Computed values

Compound & Space group & Functional & Result \\
\hline
Fr2FeSe2 & Ibam & r2SCAN+rVV10 & avg. Bader vol. (Fr) 43.6 Å³; avg. Bader vol. (Fe) 13.8 Å³; avg. Bader vol. (Se) 39.2 Å³ \\
Ga2TiO5 & Cmcm & r2SCAN with spin–orbit coupling & magnitude of the valence-band spin splitting 0.00 meV; valence-band spin-splitting coefficient α 0.00 eV Å; conduction-band spin splitting 0.00 meV; conduction-band spin-splitting coefficient α 0.00 eV Å \\
Mn2O3(OH) & Pmc21 & r2SCAN+U & E$_{form}$ -1.75 eV/atom \\
NiRhPtGa & #119 & r²SCAN & E$_{form}$ -0.43 eV/atom \\